DFT results

Ga$_2$AsN (010) (Cm), t$_{film}$ = 16.0 Å; PET-MAD-S 1.6 (machine-learned potential); surface energy σ: 0.6 J/m²
In$_2$GaAsSb$_2$ (010) (Imm2), t$_{film}$ = 13.5 Å; revPBE+D3 (remark: doubtful: it includes the strain energy of another functional's geometry); surface energy σ: 0.6 J/m²
PdNiSi2 (P21/m), (010) surface, 5.1 Å film; GGA-PBE; surface energy σ: 1.4 J/m²
epsilon-Ti$_2$N (100), t$_{film}$ = 14.9 Å; r²SCAN; surface energy σ: 3.0 J/m²
ZrTi$_2$N$_3$ (10-10) (P-3m1), t$_{film}$ = 8.0 Å; rev-vdW-DF2 (remark: doubtful: it includes the strain energy of another functional's geometry); surface energy σ: 3.0 J/m²
wurtzite CdS (11-20) (P6$_3$mc), t$_{film}$ = 6.2 Å; PET-MAD-S 1.6 (machine-learned potential); surface energy σ: 0.5 J/m²
Sr$_2$PH (11-20) (P3m1), t$_{film}$ = 4.4 Å; PET-OMAD-S (machine-learned potential); surface energy σ: 0.5 J/m²
MnCo$_2$Ni (110) (Pmm2), t$_{film}$ = 4.1 Å; SevenNet-0 (machine-learned potential); surface energy σ: 1.5 J/m²
KHS (010) (P2$_1$/m), t$_{film}$ = 9.7 Å; GGA-PBEsol; surface energy σ: 0.2 J/m²
ordered Sc$_{0.8}$Al$_{0.2}$N (100) (C2/m), t$_{film}$ = 9.1 Å; PET-OMat-S (machine-learned potential); surface energy σ: 3.0 J/m²
delta-Al3Ni2 (P-3m1), (0001) surface, 14.6 Å film; DFT-LDA (remark: doubtful: it includes the strain energy of another functional's geometry); surface energy σ: 1.9 J/m²
CsAlBr4 (Pnma), (100) surface, 12.6 Å film; GGA-PBE; surface energy σ: 0.0 J/m²
Al$_2$Ti (111) (Fm-3m), t$_{film}$ = 10.7 Å; EAM (force field) (remark: doubtful: the cells may differ in a second way, such as a distortion that only some of them made, so their differences needn't come from the stated change); surface energy σ: -0.7 J/m²
ZrGa$_3$ (100) (I4/mmm), t$_{film}$ = 7.8 Å; GGA-PBEsol (remark: doubtful: it includes the strain energy of another functional's geometry); surface energy σ: 1.7 J/m²
TaNbAsP (Imm2), (010) surface, 5.1 Å film; DFT-LDA (remark: doubtful: it includes the strain energy of another functional's geometry); surface energy σ: 3.0 J/m²
wurtzite InN (P63mc), (10-10) surface, 9.3 Å film; GGA-PBEsol; surface energy σ: 1.3 J/m²